DFT results

With r2SCAN+rVV10, we obtain for ZrCl4 adsorbed on bare θ-TaN(0001), ending in Ta (coverage 1.12 per nm², reacted: split into ZrCl2 (on Ta) and 2 × Cl (on Ta), 2 Zr-Cl bonds opened) (remark: this method missed its lab check; the surface is metastable, as it has a lower form; other products may be lower) a ΔE$_{ads}$, reactive, from the gas phase (exothermic < 0) of -4.70 eV. With HSE06-D3//r2SCAN+rVV10, we obtain for Sn(NMe2)4 adsorbed on bare α-quartz SiO2(0001), closed by siloxane bridges (molecular adsorption, coverage 0.70 nm⁻²) (remark: not checked against measurements) an adsorption energy (negative if bound) of -0.81 eV. Calculations on substitutional Cl on the O site in cubic yttrium oxide with DD-RSH-CAM (remark: a lower state may be missing; the host's gap may be too wide; this method missed its lab check) yield a (0/+1) defect level above the top of the valence band of 5.91 eV and a (0/+1) defect level below the bottom of the conduction band of 1.17 eV. Calculations on RuO4 adsorbed on a full inhibitor layer of isopropanol (bound by iPrOH → C3H7O* + ½ H2; 3.8 per nm²), less one molecule per cell, on bare Ru(0001) (1.57 nm² cell) with transition-state theory on r2SCAN+rVV10 (remark: not checked against measurements; with estimated vibrations) yield an Arrhenius E$_{des}$ for intact molecular desorption at 250 °C of 4.64 eV, a log10 of the desorption prefactor of the molecularly adsorbed species in s⁻¹ at 250 °C of 17.7, a log10 of the molecular desorption rate constant in s⁻¹ at 150 °C of -37.6, a log10 of the molecular desorption rate constant in s⁻¹ at 250 °C of -27.0 and a log10 of the molecular desorption rate constant in s⁻¹ at 350 °C of -19.8.